Computed values

[GW (G0W0@PBE)] CdH2O2 (P-3m1): calculated direct gap Eg,dir = 3.886 eV
[LDA] argutite (germanium(IV) oxide), under an applied pressure of 5 GPa: calculated direct gap Eg,dir = 1.966 eV; vs experiment: GeO2 (rutile, P42/mnm) at ambient pressure: band gap 4.68 eV
[PBE+D3(BJ)] In3GaSe4 (P3m1), under uniaxial strain of +1% in the [11-20] direction: calculated direct gap Eg,dir = 0.296 eV
[SCAN] YSiGeTaO8 (I-4m2): calculated direct gap Eg,dir = 3.999 eV